First-principles data

formula & space group & case & functional & remark & result \\
\hline
MoZrN2 & P31m & - & HSE & doubtful: it includes the strain energy of another functional's geometry & energy of formation -1.1 eV per atom \\
Nb4AlGeC2 & P-6m2 & - & r²SCAN & - & density of states within about 0.4 eV of the Fermi level 0.399 states/eV per atom \\
hcp iron & P6_3/mmc & substitutional Ir dopant (Ir_Fe), 1 in 36 & GGA-PBEsol & doubtful: the cells may be in different spin or electronic states, so their differences needn't come from the stated change & net spin moment of the cell 0.601 μB \\
Sn3FeCa & I4mm & (100)-oriented surface, 9.4 Å film & HSE & doubtful: it includes the strain energy of another functional's geometry & surface energy 0.5 J/m² \\
InSc2N3 & Cmcm & (001)-oriented surface, 6.8 Å film & PET-OMAD-S+D3(BJ) (machine-learned potential) & - & surface energy 1.7 J/m² \\
Zn2NiPt6 & Fmmm & - & HSE & - & density of states within about 0.4 eV of the Fermi level 0.512 states/eV per atom \\
Zn3GeSb4 & I-42m & neutral native Zn interstitial (Zn_i), 32-atom cell & SCAN+rVV10 & - & density of states within about 0.4 eV of the Fermi level 0.362 states/eV per atom \\
Sn2TaSSe5 & Cm & - & rVV10 & - & energy of formation -0.5 eV per atom \\
BiInMg14 & P4/mmm & - & DFT-LDA & - & density of states within about 0.4 eV of the Fermi level 0.384 states/eV per atom \\
AuRh2La2 & P2/m & - & BLYP & - & density of states within about 0.4 eV of the Fermi level 0.616 states/eV per atom \\
VMnRuZn & F-43m & Al substituting for Zn, 1 in 8 & GGA-PBEsol & doubtful & density of states within about 0.4 eV of the Fermi level 0.713 states/eV per atom; spin polarisation near the Fermi level -65.85 %; net spin moment of the cell 14.09 μB; largest spin moment on one atom 2.189 μB \\
K2N2O5 & P1 & F at the O position (F_O) (site 2 of 5), 1 in 20 & GGA-PBEsol & doubtful: the cell isn't fully relaxed & substitution energy -0.3 eV \\
ordered In0.5Ga0.5As & Pmm2 & - & r²SCAN & - & lattice constant a 4.157 Å; lattice constant b 12.56 Å; lattice constant c 5.866 Å \\
SnInTe & R-3m & - & PET-OMAD-S+D3(BJ) (machine-learned potential) & - & shear modulus (Hill average) 14.29 GPa; Young's modulus (Hill average) 37.49 GPa; elastic constant C11 53.66 GPa; elastic constant C12 23.77 GPa; elastic constant C13 21.88 GPa; elastic constant C33 55.90 GPa \\
Cu2Au & P6_3/mmc & Ag at the Au position (Ag_Au), 25% Ag & HSE & - & density of states within about 0.4 eV of the Fermi level 0.237 states/eV per atom \\
HPbSeBr & C2/m & neutral native H interstitial (H_i), 24-atom cell, from the pure elements & r2SCAN+rVV10 & - & defect formation energy 1.1 eV \\
Ni2PtCo3 & I4_1/amd & (001)-oriented surface, 10.5 Å film & GGA-PBEsol & - & density of states within about 0.2 eV of the Fermi level 1.285 states/eV per atom; largest spin moment on one atom 1.962 μB \\
Al3FeTi2 & P6_3/mmc & Mn at the Fe position (Mn_Fe), 16.7% Mn & GGA-PBEsol & doubtful: the cells may be in different spin or electronic states, so their differences needn't come from the stated change & spin polarisation near the Fermi level 1.49 %; net spin moment of the cell 1.389 μB; largest spin moment on one atom 0.967 μB \\
ZrSc5P6 & C2/m & (010)-oriented surface, 16.7 Å film & HSE & doubtful: it includes the strain energy of another functional's geometry & surface energy 1.6 J/m² \\
MoTi2HfN4 & P-3m1 & - & HISS & - & density of states within about 0.4 eV of the Fermi level 0.290 states/eV per atom \\
Ag5In4 & P-1 & neutral Ag vacancy (next to 6 Ag and 6 In), 36-atom cell, In-rich & DFT-LDA & doubtful: it includes the strain energy of another functional's geometry & defect formation energy 0.6 eV \\
IrTaSi & Pnma & Nb at the Ta position (Nb_Ta), 1 in 8 & r²SCAN & - & substitution energy -0.2 eV \\
HgB4O7 & Pmn21 & - & DD-RSH-CAM & - & computed gap between filled and empty levels 5.114 eV \\
SnSi3C2Ge2 & P3m1 & - & GGA-PBEsol & - & elastic Debye temperature 473.2 K \\
AlGa5N6 & C222 & neutral Ga monovacancy (V_Ga) (site 2 of 3), 24-atom cell & GGA-PBEsol & doubtful: the moment doesn't fit the electron count, so bands are partly filled on this k-mesh & net spin moment of the cell 0.542 μB; largest spin moment on one atom 0.124 μB \\
AlSc4Y2N7 & R-3m & - & r²SCAN & - & lattice constant a 3.227 Å; lattice constant c 55.18 Å \\
AlAgZr & P31m & neutral Ag monovacancy (V_Ag) (next to 6 Al and 3 Zr), 27-atom cell, from the pure elements & GGA-PBEsol & - & defect formation energy 1.1 eV \\
GeSi5N8 & I-4 & neutral N interstitial, 28-atom cell & r2SCAN+rVV10 & - & net spin moment of the cell 1 μB; largest spin moment on one atom 0.383 μB \\
AlZn3Sr2 & P-6m2 & - & SG4 & - & energy of formation -0.2 eV per atom \\
MgHfZn2 & Fm-3m & (110) surface, 4.6 Å film & SOGGA & - & density of states within about 0.2 eV of the Fermi level 0.945 states/eV per atom \\
RbTlS & C2/m & (110) surface, 12.6 Å film & DFT-LDA & doubtful: it includes the strain energy of another functional's geometry & surface energy 0.3 J/m² \\
ScZrRuAg & P4mm & neutral Zr vacancy, 32-atom cell, from the pure elements & GGA-PBEsol & - & defect formation energy 2.1 eV \\